crystal	symmetry	case	theory	remark	result	experiment
CuRb5Se3	P-62m, no. 189	-	PET-MAD-S 1.6 (machine-learned potential)	-	elastic stiffness c44 3.89 GPa; Voigt-Reuss-Hill Poisson ratio ν_VRH 0.293; polycrystalline P-wave velocity 2.505 km s⁻¹; vt (polycrystal) 1.355 km s⁻¹; Debye temperature ΘD from the average sound velocity 131.6 K	-
NiPt2Co2Fe5	P4/mmm, no. 123	-	SevenNet-l3i5 (machine-learned potential)	doubtful: it relaxed to a cell whose proportions differ from the given one's by over 8%	elastic stiffness c44 69.17 GPa; Voigt-Reuss-Hill Poisson ratio ν_VRH 0.291; polycrystalline P-wave velocity 3.878 km s⁻¹; vt (polycrystal) 2.105 km s⁻¹; Debye temperature ΘD from the average sound velocity 302.7 K	-
half-Heusler FeTaSb	-	-	PBEsol	-	elastic stiffness c44 83.45 GPa; Voigt-Reuss-Hill Poisson ratio ν_VRH 0.284; polycrystalline P-wave velocity 5.256 km s⁻¹; vt (polycrystal) 2.888 km s⁻¹; Debye temperature ΘD from the average sound velocity 372.6 K	-
MgCd5Se3Te3	P3m1	-	PET-OMat-S (machine-learned potential)	-	elastic stiffness c44 11.73 GPa; Voigt-Reuss-Hill Poisson ratio ν_VRH 0.343; polycrystalline P-wave velocity 3.332 km s⁻¹; vt (polycrystal) 1.629 km s⁻¹; Debye temperature ΘD from the average sound velocity 170.6 K	-
NiMnFe2	R-3m, no. 166	-	SevenNet-0 (machine-learned potential)	-	elastic stiffness c44 50.97 GPa; Voigt-Reuss-Hill Poisson ratio ν_VRH 0.323; polycrystalline P-wave velocity 5.594 km s⁻¹; vt (polycrystal) 2.863 km s⁻¹; Debye temperature ΘD from the average sound velocity 429.6 K	-
Cd2ZnN2	I4/mmm	-	PET-MAD-S 1.6 (machine-learned potential)	-	elastic stiffness c44 27.01 GPa; Voigt-Reuss-Hill Poisson ratio ν_VRH 0.343; polycrystalline P-wave velocity 4.789 km s⁻¹; vt (polycrystal) 2.343 km s⁻¹; Debye temperature ΘD from the average sound velocity 322.1 K	-
rock-salt TiN	Fm-3m, no. 225	-	r²SCAN	-	elastic stiffness c44 177.2 GPa; Voigt-Reuss-Hill Poisson ratio ν_VRH 0.224; polycrystalline P-wave velocity 10.20 km s⁻¹; vt (polycrystal) 6.079 km s⁻¹; Debye temperature ΘD from the average sound velocity 945.0 K	C44 163 GPa (cubic), Poisson's ratio 0.25, longitudinal speed of sound 9.4 km/s (Brillouin scattering), transverse speed of sound 5.72 km/s (Brillouin scattering), Debye temperature 636 K (rock-salt (B1))
hexagonal ZnTe	P6_3mc, no. 186	-	Stillinger-Weber (force field)	-	elastic stiffness c44 18.49 GPa	-
In3P2As	P3m1, no. 156	-	PET-OMAD-S (machine-learned potential)	-	elastic stiffness c44 24.73 GPa; Voigt-Reuss-Hill Poisson ratio ν_VRH 0.297; theoretical Vickers hardness (Hv, empirical model) 4.323 GPa; polycrystalline P-wave velocity 4.429 km s⁻¹; vt (polycrystal) 2.378 km s⁻¹; Debye temperature ΘD from the average sound velocity 265.8 K	-
FeRuBi2O6	R3, no. 146	-	MACE-MPA-0 (machine-learned potential)	-	elastic stiffness c44 45.52 GPa	-
K3Br2I	I4/mmm, no. 139	-	MACE-MPA-0 (machine-learned potential)	-	elastic stiffness c44 4.18 GPa	-
SnMgN2	P3m1, no. 156	at the lattice parameters of MgGeN2	PET-OMat-S+D3(BJ) (machine-learned potential)	-	elastic stiffness c44 30.34 GPa	-
Ni6CoPd	P4/mmm, no. 123	-	MACE-MPA-0 (machine-learned potential)	-	elastic stiffness c44 127.1 GPa; Voigt-Reuss-Hill Poisson ratio ν_VRH 0.301; polycrystalline P-wave velocity 5.995 km s⁻¹; vt (polycrystal) 3.200 km s⁻¹; Debye temperature ΘD from the average sound velocity 470.6 K	-
ordered Ba0.5Ca0.5WS3	P4/mmm, no. 123	-	SevenNet-l3i5 (machine-learned potential)	-	elastic stiffness c44 14.20 GPa; Voigt-Reuss-Hill Poisson ratio ν_VRH 0.385; polycrystalline P-wave velocity 4.803 km s⁻¹; vt (polycrystal) 2.075 km s⁻¹; Debye temperature ΘD from the average sound velocity 248.5 K	-
Ga7AlP2As6	R3	-	PET-OMat-S+D3(BJ) (machine-learned potential)	-	elastic stiffness c44 46.06 GPa; Voigt-Reuss-Hill Poisson ratio ν_VRH 0.228; theoretical Vickers hardness (Hv, empirical model) 6.891 GPa; polycrystalline P-wave velocity 4.969 km s⁻¹; vt (polycrystal) 2.950 km s⁻¹; Debye temperature ΘD from the average sound velocity 356.4 K	-
SnKF3	Pm-3m, no. 221	-	PBE	-	elastic stiffness c44 7.27 GPa; Voigt-Reuss-Hill Poisson ratio ν_VRH 0.348; polycrystalline P-wave velocity 4.231 km s⁻¹; vt (polycrystal) 2.041 km s⁻¹; Debye temperature ΘD from the average sound velocity 245.9 K	-
NiTaSi	F-43m, no. 216	-	optB88-vdW	-	elastic stiffness c44 70.33 GPa; Voigt-Reuss-Hill Poisson ratio ν_VRH 0.338; polycrystalline P-wave velocity 5.314 km s⁻¹; vt (polycrystal) 2.631 km s⁻¹; Debye temperature ΘD from the average sound velocity 355.0 K	-
Ru6WTa	P4/mmm, no. 123	-	PET-OMat-S (machine-learned potential)	-	elastic stiffness c44 179.9 GPa; Voigt-Reuss-Hill Poisson ratio ν_VRH 0.289; polycrystalline P-wave velocity 5.748 km s⁻¹; vt (polycrystal) 3.133 km s⁻¹; Debye temperature ΘD from the average sound velocity 425.8 K	-
Sr6N2PSb	P4/mmm, no. 123	-	PET-OMat-S (machine-learned potential)	-	elastic stiffness c44 34.05 GPa	-
MgMnSe2	R3m, no. 160	-	MACE-MPA-0 (machine-learned potential)	not the ground state	elastic stiffness c44 12.40 GPa; Voigt-Reuss-Hill Poisson ratio ν_VRH 0.353; polycrystalline P-wave velocity 4.194 km s⁻¹; vt (polycrystal) 2.001 km s⁻¹; Debye temperature ΘD from the average sound velocity 224.0 K	-
PtCo3Si4	R3, no. 146	-	PET-OMat-S (machine-learned potential)	-	elastic stiffness c44 71.41 GPa	-
AlCu3Ag	R3m, no. 160	-	EAM (force field)	-	elastic stiffness c44 25.80 GPa; Voigt-Reuss-Hill Poisson ratio ν_VRH 0.383; polycrystalline P-wave velocity 4.336 km s⁻¹; vt (polycrystal) 1.891 km s⁻¹; Debye temperature ΘD from the average sound velocity 262.6 K	-
Zn3S2Te	I-4m2, no. 119	-	PET-OMAD-S (machine-learned potential)	-	elastic stiffness c44 36.61 GPa; Voigt-Reuss-Hill Poisson ratio ν_VRH 0.308; polycrystalline P-wave velocity 4.581 km s⁻¹; vt (polycrystal) 2.413 km s⁻¹; Debye temperature ΘD from the average sound velocity 286.9 K	-
GaIn2AsSb2	P3m1, no. 156	-	PET-OMat-S (machine-learned potential)	-	elastic stiffness c44 19.43 GPa; Voigt-Reuss-Hill Poisson ratio ν_VRH 0.278; theoretical Vickers hardness (Hv, empirical model) 3.214 GPa; polycrystalline P-wave velocity 3.606 km s⁻¹; vt (polycrystal) 1.998 km s⁻¹; Debye temperature ΘD from the average sound velocity 208.6 K	-